At the rev-vdW-DF2 level, VZr (P4/nmm) shows a density of states within about 0.2 eV of the Fermi energy of 1.179 states/eV per atom and a mean magnitude of the group velocity on the Fermi surface of 2.873 10⁵ m/s. At the MS-B86bl level, TiRuWN3 (P-6) shows a density of states within about 0.2 eV of the Fermi energy of 0.453 states/eV per atom.